AlGa₂CuIr₂Ti₃ [Amm2] | DFT-r2SCAN | mean Bader charge on titanium atoms 1.45 e | mean Bader charge on iridium atoms -2.16 e | mean Bader charge on copper atoms -1.36 e | mean Bader charge on gallium atoms -0.11 e | mean Bader charge on aluminum atoms 1.55 e
Ga₂ZnAu₄Ca [R3̄m] | DFT-r2SCAN | mean Bader charge on calcium atoms 1.46 e | mean Bader charge on gold atoms -0.77 e | mean Bader charge on zinc atoms 0.65 e | mean Bader charge on gallium atoms 0.48 e
SnInAgMg [Cm] | DFT-r2SCAN | mean Bader charge on magnesium atoms 1.54 e | mean Bader charge on silver atoms -0.73 e | mean Bader charge on indium atoms -0.05 e | mean Bader charge on tin atoms -0.76 e
AgCuBaGe₂ [I4̄m2] | DFT-r2SCAN | mean Bader charge on barium atoms 1.25 e | mean Bader charge on copper atoms -0.07 e | mean Bader charge on silver atoms -0.28 e | mean Bader charge on germanium atoms -0.45 e
AlPd₂La [Pnma] | DFT-r2SCAN | mean Bader charge on lanthanum atoms 1.50 e | mean Bader charge on palladium atoms -1.42 e | mean Bader charge on aluminum atoms 1.35 e
Fe₁₀LaSi₂ [Immm] | DFT-r2SCAN | mean Bader charge on lanthanum atoms 1.35 e | mean Bader charge on iron atoms -0.01 e | mean Bader charge on silicon atoms -0.60 e
Hf3Au2Al4 [C2/m] | DFT-r2SCAN | mean Bader charge on hafnium atoms 1.28 e | mean Bader charge on gold atoms -2.71 e | mean Bader charge on aluminum atoms 0.39 e
Ga₂RhNiCo₂Mn₂ [P4̄m2] | DFT-r2SCAN | mean Bader charge on manganese atoms 0.64 e | mean Bader charge on cobalt atoms -0.22 e | mean Bader charge on nickel atoms -0.50 e | mean Bader charge on rhodium atoms -0.94 e | mean Bader charge on gallium atoms 0.29 e
Rb4Cd2PbSn [Amm2] | DFT-r2SCAN | mean Bader charge on rubidium atoms 0.70 e | mean Bader charge on cadmium atoms -0.29 e | mean Bader charge on lead atoms -1.11 e | mean Bader charge on tin atoms -1.11 e
IrRuFeNb [Pmmm] | DFT-r2SCAN | mean Bader charge on niobium atoms 1.40 e | mean Bader charge on iron atoms 0.41 e | mean Bader charge on ruthenium atoms -0.59 e | mean Bader charge on iridium atoms -1.22 e
In₂AgPo₃At [Cm] | r2SCAN+rVV10 | mean Bader charge on silver atoms 0.08 e | mean Bader charge on indium atoms 0.67 e | mean Bader charge on polonium atoms -0.36 e | mean Bader charge on astatine atoms -0.35 e
C₈H₁₂B₂N₄O₅ [P2₁2₁2] | r2SCAN+rVV10 | mean Bader charge on carbon atoms 0.41 e | mean Bader charge on hydrogen atoms 0.37 e | mean Bader charge on boron atoms 2.32 e | mean Bader charge on oxygen atoms -1.42 e | mean Bader charge on nitrogen atoms -1.32 e